Simulation summary

Formula; System; Method; Remark; Initial-state In 1s binding-energy shift (relative to its element's mean in the defect-free film) [eV]; Initial-state In 1s binding-energy shift (relative to the same atom without the defect) [eV]
non-crystalline InGaZnO4; "In atom (bonded to 6 O; 3.17 Å from the defect) at interstitial H (charge -1; as H on metal; nearest metals Zn at 1.8 Å, In at 1.8 Å, In at 2.6 Å, In at 3.2 Å and Ga at 3.3 Å)"; DFT-r2SCAN; "not checked against measurements; a learned potential made the glass; usually not the lowest form at this charge; includes a lasting rearrangement of the glass; without the cell's charged background, about 0.2 eV higher per unit of positive charge; with the core hole its sign may differ"; -0.04; 0.05